According to AK13, Pb$_4$Mg$_3$Se$_2$Te$_5$ [R3m, rhombohedral] has a reciprocal of the direction-averaged inverse hole effective mass of 1.625 m0.

At the DFT-LDA level, YScGaN$_3$ [P3m1, trigonal] shows a reciprocal of the direction-averaged inverse hole effective mass of 0.646 m0.

According to r²SCAN, Cd7SeTe6 [R3m] has a reciprocal of the direction-averaged inverse hole effective mass of 0.224 m0.

At the r2SCAN+D3(BJ)-ATM level, CsK$_2$BiF$_6$ [R3, rhombohedral] (remark: doubtful) shows a reciprocal of the direction-averaged inverse hole effective mass of 3.554 m0.

According to r²SCAN, FrRbAg2TeSe [C2/m] has a reciprocal of the direction-averaged inverse hole effective mass of 0.179 m0, a max. Γ phonon freq. (computed cell) of 157.5 cm-1 and an excess enthalpy over a mechanical mixture of P$\bar{3}$m1 FrRbAg$_2$Te$_2$ and P$\bar{3}$m1 FrRbAg$_2$Se$_2$ of 5.972 meV/atom.

At the DFT-LDA level, Ca$_2$PbBr$_6$ [C2/m, monoclinic] (remark: doubtful) shows a reciprocal of the direction-averaged inverse hole effective mass of 1.461 m0.

At the DFT-LDA level, Ca2AlTaO6 [Fm-3m] shows a reciprocal of the direction-averaged inverse hole effective mass of 1.116 m0.

According to TASK, Rb₂AgIrCl₆ [#164] has a reciprocal of the direction-averaged inverse hole effective mass of 2.324 m0.

According to r2SCAN+SOC, K$_4$NaLi$_3$S$_2$Se$_2$ [Fmm2, orthorhombic] has a reciprocal of the direction-averaged inverse hole effective mass of 1.250 m0 and an excess enthalpy over a mechanical mixture of P4mm K$_2$Li$_2$SSe and P4mm K$_2$Na$_2$SSe of 13.15 meV/atom.

At the GGA-PBEsol level, CsCa$_4$As$_3$ [P4/mmm, tetragonal] shows a reciprocal of the direction-averaged inverse hole effective mass of 0.386 m0, a C$_{11}$ of 52.15 GPa, a C$_{12}$ of 13.08 GPa, a C$_{13}$ of 4.09 GPa and a C$_{33}$ of 22.27 GPa.

According to DFT-LDA, ordered AlSe$_{0.5}$S$_{0.5}$ [Cm, monoclinic] has a reciprocal of the direction-averaged inverse hole effective mass of 0.477 m0.

At the GGA-PBEsol level, LiCu$_2$VSe$_4$ [P$\bar{4}$2m, tetragonal] (remark: doubtful) shows a reciprocal of the direction-averaged inverse hole effective mass of 0.686 m0.

According to vdW-DF3-opt2, Ba$_4$NaCuO$_6$ [C2/m, monoclinic] (remark: doubtful) has a reciprocal of the direction-averaged inverse hole effective mass of 1.196 m0.

At the rVV10 level, NaAlP$_2$Se$_4$S$_2$ [P1, triclinic] shows a reciprocal of the direction-averaged inverse hole effective mass of 1.016 m0, a Hill-averaged shear modulus G$_H$ of 14.41 GPa, a Young's modulus E in the Hill approximation of 36.73 GPa, a max. Γ phonon freq. (computed cell) of 494.6 cm-1, an excess enthalpy over a mechanical mixture of C2 NaAlP$_2$Se$_6$ and C2 NaAlP$_2$S$_6$ of 6.025 meV/atom and a Poisson's ratio from the Hill-averaged bulk and shear moduli of 0.274.

According to HSE, Mg$_5$ZnSe$_6$ [Cm, monoclinic] has a reciprocal of the direction-averaged inverse hole effective mass of 0.521 m0 and an excess enthalpy over a mechanical mixture of R3m MgSe and R3m ZnSe of 6.428 meV/atom.

At the WC level, CdMgZn$_3$S$_2$Te$_3$ [Cm, monoclinic] (remark: doubtful) shows a reciprocal of the direction-averaged inverse hole effective mass of 0.241 m0.

According to HSE, La3MoO6 [R-3] (remark: not the ground state) has a reciprocal of the direction-averaged inverse hole effective mass of 3.187 m0 and a largest local magnetic moment (spin contribution) of 2.051 Bohr magnetons.

According to MGGAC, NaLi$_2$Ag$_3$C$_6$ [R32, rhombohedral] has a reciprocal of the direction-averaged inverse hole effective mass of 1.356 m0.

According to r²SCAN, Ca$_2$Cl$_3$F [Pmn2$_1$, orthorhombic] has a reciprocal of the direction-averaged inverse hole effective mass of 2.476 m0 and a max. Γ phonon freq. (computed cell) of 349.8 cm-1.

At the r2SCAN+D3(BJ) level, Hg$_2$I$_4$BrCl [P1, triclinic] (remark: doubtful) shows a reciprocal of the direction-averaged inverse hole effective mass of 1.744 m0.

At the r²SCAN level, BaCdOS [P6$_3$mc, hexagonal] (remark: doubtful: two programs disagree under PBEsol) shows a reciprocal of the direction-averaged inverse hole effective mass of 1.141 m0.

At the GGA-PBEsol level, Ti$_4$Ni$_3$PtGe$_4$ [P$\bar{4}$3m, cubic] shows a reciprocal of the direction-averaged inverse hole effective mass of 0.787 m0, a Hill-averaged shear modulus G$_H$ of 81.10 GPa, a Young's modulus E in the Hill approximation of 208.3 GPa, a max. Γ phonon freq. (computed cell) of 311.5 cm-1, an excess enthalpy over a mechanical mixture of F$\bar{4}$3m TiPtGe and F$\bar{4}$3m TiNiGe of 18.04 meV/atom and a Poisson's ratio from the Hill-averaged bulk and shear moduli of 0.284.

According to DFT-LDA, MgSnS3 [R-3] has a reciprocal of the direction-averaged inverse hole effective mass of 0.768 m0.

According to r2SCAN+D3(BJ), MgCdZn$_4$O$_6$ [P3m1, trigonal] has a reciprocal of the direction-averaged inverse hole effective mass of 0.866 m0.

According to r²SCAN, Cs2TeCl2Br4 [I4/mmm] has a reciprocal of the direction-averaged inverse hole effective mass of 1.448 m0, a Hill-averaged shear modulus G$_H$ of 6.59 GPa, a Young's modulus E in the Hill approximation of 16.63 GPa, a Poisson's ratio from the Hill-averaged bulk and shear moduli of 0.261 and a longitudinal wave speed c$_L$ in a polycrystal of 2.255 km/s.

At the GGA-PBEsol level, Ag$_2$AuGaF$_6$ [C2/m, monoclinic] (remark: doubtful) shows a reciprocal of the direction-averaged inverse hole effective mass of 2.182 m0.

At the DFT-LDA level, CsLuSeTe [R3m] shows a reciprocal of the direction-averaged inverse hole effective mass of 0.322 m0.

According to HSE, Mg$_2$SiGePSb$_3$ [P1, triclinic] has a reciprocal of the direction-averaged inverse hole effective mass of 0.216 m0, a Hill-averaged shear modulus G$_H$ of 24.84 GPa, a Young's modulus E in the Hill approximation of 64.34 GPa, a max. Γ phonon freq. (computed cell) of 436.7 cm-1, an excess enthalpy over a mechanical mixture of C2 Mg$_2$Si$_2$PSb$_3$ and C2 Mg$_2$Ge$_2$PSb$_3$ of -0.484 meV/atom and a Poisson's ratio from the Hill-averaged bulk and shear moduli of 0.295.

According to DFT-LDA, InAl$_2$GaSb$_4$ [I$\bar{4}$, tetragonal] has a reciprocal of the direction-averaged inverse hole effective mass of 0.114 m0, a Hill-averaged shear modulus G$_H$ of 29.24 GPa, a Young's modulus E in the Hill approximation of 74.39 GPa, a max. Γ phonon freq. (computed cell) of 328.5 cm-1, an excess enthalpy over a mechanical mixture of I$\bar{4}$2m InAl$_3$Sb$_4$ and I$\bar{4}$2m InGa$_3$Sb$_4$ of 2.804 meV/atom and a Poisson's ratio from the Hill-averaged bulk and shear moduli of 0.272.

According to mBJ, SrPb$_3$S$_4$ [Cmmm, orthorhombic] (remark: doubtful) has a reciprocal of the direction-averaged inverse hole effective mass of 0.200 m0.

According to r²SCAN, CaPb$_4$S$_5$ [Immm, orthorhombic] has a reciprocal of the direction-averaged inverse hole effective mass of 0.231 m0.

According to r²SCAN, Na4Be4As3P [I4mm] has a reciprocal of the direction-averaged inverse hole effective mass of 0.327 m0, a max. Γ phonon freq. (computed cell) of 559.2 cm-1 and an excess enthalpy over a mechanical mixture of P4/nmm NaBeP and P4/nmm NaBeAs of 1.549 meV/atom.